DFT results

[GGA-PBEsol] tetragonal FeTe [#129], 2D form, N = 2 layers: computed band gap = 0.0 eV
[GGA-PBE] tetragonal WSi2 [#139], (110) slab, 9.1 Å slab: density of states within about 0.2 eV of the Fermi level = 0.504 states/eV per atom
[GGA-PBE] Sb2Se2Te, 2D form: ionization potential = 5.5 eV
[RPBE+D3] Li3N-type Na3N, (11-20) slab, 8.9 Å slab: computed band gap = 0.0 eV
[revPBE] YTiGe [#129]: density of states within about 0.2 eV of the Fermi level = 1.045 states/eV per atom
[r²SCAN] Al3GaAs4 [P-43m] (remark: doubtful: it includes the strain energy of another functional's geometry): energy of mixing from AlAs and GaAs in the F-43m structure = 2.515 meV/atom
[GGA-PBE] A15 V3Si [#223], Si-site As (As_Si), 12.5% As-doped (remark: doubtful): density of states within about 0.4 eV of the Fermi level = 1.109 states/eV per atom
[GGA-PBEsol] YSc3InN5 [I4mm]: lattice constant a = 3.256 Å, lattice constant c = 22.91 Å
[GGA-PBE] Pb3C2Ge [#156], (11-20) slab, 7.8 Å slab (remark: doubtful: it includes the strain energy of another functional's geometry): surface energy = 0.5 J/m2
[PET-MAD-S 1.6 (machine-learned potential)] La3ScGa2Te9 [#157] (remark: doubtful: it includes the strain energy of another functional's geometry): formation energy = -1.2 eV/atom
[r²SCAN+SOC] rock-salt HfC [Fm-3m], (001) surface, 13.9 Å film: surface energy = 1.9 J/m2 [experiment: HfC (phase not stated): mean surface energy 1.825 J/m² (1773 K, multiphase equilibrium)]
[PBE+D4] ordered Cd0.5Zn0.5O [#166] (remark: doubtful: the average over energy may be far from the value at the Fermi level itself, and can even change the other way): density of states within about 0.4 eV of the Fermi level = 0.022 states/eV per atom